Simulation summary

[vdW-DF-C09] Mn₃PtNi₄ (space group #65): density of states within about 0.4 eV of the Fermi level = 1.081 states/eV per atom, spin polarisation near the Fermi level = 27.53 %, largest spin moment on one atom = 3.494 μB
[DFT (LDA)] GaAl₅ (space group #187) (remark: doubtful: it includes the strain energy of another functional's geometry): formation energy = 0.0 eV/atom
[MN15] Sn₄S₇O (space group #160): theoretical band gap = 3.2 eV
[DFT-r2SCAN] In₇GaP₅As₃ (space group #156), neutral vacancy on the phosphorus sublattice (V_P) (site 2 of 5), 48-atom cell, from the pure elements: formation energy = 2.9 eV
[SCAN+rVV10] SrPt₃Si₂ (10-10) (space group #194), 3.6 Å film (remark: doubtful: it includes the strain energy of another functional's geometry): surface energy = 1.8 J/m2
[DFT (LDA)] Zn₆S₄SeTe (space group #8), neutral vacancy on the sulfur sublattice (V_S) (site 2 of 4), 36-atom cell, from the pure elements (remark: doubtful: it includes the strain energy of another functional's geometry): formation energy = 4.4 eV
[DFT-HSE06] CeCoC2 (space group Cc), (010) surface, 13.0 Å film (remark: doubtful: it includes the strain energy of another functional's geometry): surface energy = 1.5 J/m2
[SCAN+rVV10] Al₇N₂As₅ (space group #8), aluminum-site silicon (Si_Al) (site 4 of 4), 1 in 14: substitution energy = 1.1 eV
[DFT-HSE06] Nb₂IrPd, (110) slab, about 8 Å thick, with Ta for the outermost Nb: work function = 4.2 eV
[DFT-PBEsol] HfZrZn₄ (space group #216), hafnium-site titanium (Ti_Hf), 1 in 4: density of states within about 0.4 eV of the Fermi level = 0.752 states/eV per atom, spin polarisation near the Fermi level = -6.56 %, net spin moment of the cell = 6.206 μB, largest spin moment on one atom = 0.975 μB
[DFT-HSE06] Nb₄AsP₃ (space group #8), neutral vacancy on the niobium sublattice (V_Nb) (site 1 of 8), 32-atom cell, from the pure elements (remark: doubtful: it includes the strain energy of another functional's geometry): formation energy = 4.9 eV
[vdW-DF2] TiTa₅Nb₂ (space group #139), neutral antisite niobium on the tantalum sublattice (Nb_Ta) (next to 8 Ta), 32-atom cell: density of states within about 0.4 eV of the Fermi level = 1.449 states/eV per atom
[DFT (LDA)] In₄PAs₃ (010) (space group #8), 10.7 Å film: electron affinity = 4.4 eV
[DFT-HSE06] HfAuAg (100) (space group #129), 10.3 Å film: theoretical band gap = 0.0 eV
[rVV10] ZrWMo₂S₈ (space group #156): density of states within about 0.4 eV of the Fermi level = 0.153 states/eV per atom
[DFT (LDA)] Ru2Cl5I (space group Amm2), neutral Cl vacancy (site 2 of 3), 32-atom cell: density of states within about 0.4 eV of the Fermi level = 0.787 states/eV per atom
[DFT-r2SCAN] PtAgCu₃ (space group #107): lattice constant a = 2.783 Å, lattice constant c = 17.27 Å
[DFT (LDA)] Cs₂TeI₄ (space group #139), neutral vacancy on the cesium sublattice (V_Cs), 28-atom cell, from the pure elements (remark: doubtful: it includes the strain energy of another functional's geometry): formation energy = 3.9 eV
[r2SCAN+rVV10] Ni₉ZnSb₂ (space group #123): density of states within about 0.4 eV of the Fermi level = 0.584 states/eV per atom, spin polarisation near the Fermi level = -19.14 %, largest spin moment on one atom = 0.532 μB
[DFT-HSE06] NbAu₂ (11-20) (space group #191), 4.6 Å film: theoretical band gap = 0.0 eV
[r2SCAN+rVV10] Sc₆CoAg₂ (space group #38), scandium-site yttrium (Y_Sc) (site 2 of 4), 1 in 18 (remark: doubtful: the cells may differ in a second way, such as a distortion that only some of them made, so their differences needn't come from the stated change): density of states within about 0.4 eV of the Fermi level = 1.240 states/eV per atom
[HLE16] Cd₅Zn₂S₆Se (space group #160), neutral vacancy on the sulfur sublattice (V_S) (site 3 of 6), 42-atom cell: theoretical widest gap near the Fermi level = 2.149 eV, theoretical gap between filled and empty levels = 2.149 eV
[r2SCAN+D4] AgInGa₄Te₈ (space group #5), tellurium-site arsenic (As_Te) (site 1 of 4), 6.25% As: theoretical widest gap near the Fermi level = 0.671 eV, theoretical gap between filled and empty levels = 0.000 eV
[DFT-r2SCAN] ZrTiWSi2 (space group Cmmm): density of states within about 0.4 eV of the Fermi level = 0.386 states/eV per atom, shear modulus (Hill average) = 117.5 GPa, Young's modulus (Hill average) = 290.6 GPa, energy of mixing from Ti2WSi2 and Zr2WSi2 in the P4/mbm structure = 26.40 meV/atom, Poisson's ratio (Hill average) = 0.236, longitudinal speed of sound in a polycrystal = 6.559 km/s